- hexagonal CaMgNi (P6̄2m): r2SCAN atomic volume 20.9 A^3/atom
- rhombohedral LiAc₄AsTe₄ (R3̄m), (0001)-oriented surface, different surface termination: r2SCAN surface energy γ 0.29 J/m2
- monoclinic MoSb₂ (C2/m): r2SCAN crystal density 8.75 g/cm^3, formation energy with respect to competing phases 6 meV atom⁻¹, energy of cohesion 3.57 eV per atom, DOS at the Fermi level 0.32 per eV per atom
- MgPdAu4Zn4 (R-3m), (11-20) surface: RPBE DFT (RPBE) adsorption energy for H* 0.16 eV, RPBE E_ad(CO) -0.55 eV, H adsorption energy minus CO adsorption energy (RPBE) 0.71 eV
- monoclinic Pb(AsF₆)F₃ (C2/c): optB86b-vdW atomic volume 14.1 A^3/atom
- orthorhombic SrSn (Cmcm): r2SCAN crystal density 4.91 g/cm^3, formation energy with respect to competing phases -77 meV atom⁻¹, energy of cohesion 3.32 eV per atom, DOS at the Fermi level 0.37 per eV per atom [experiment: density = 5.02 g/cm³ (CrB type, X-ray diffraction)]
- CuGaO₂ with Mg impurities at 10^19.7 cm⁻³, obtained under growth conditions of T = 650 °C, anion share 0.55 and Cu share 1: r²SCAN log10 p (cm^-3) 19.01, log₁₀ of the charge carried by compensating defects in e per cm³ 12.05, supersaturation of the dopant -0.682 eV
- tetragonal ScMnCoSi₂ (I4̄m2): r2SCAN max. atomic moment 2.84 μB, J_s 0.59 T, absolute value of the spin polarization at E_F 57 %, energy change from FM to the most stable non-FM ordering 27 meV per magnetic atom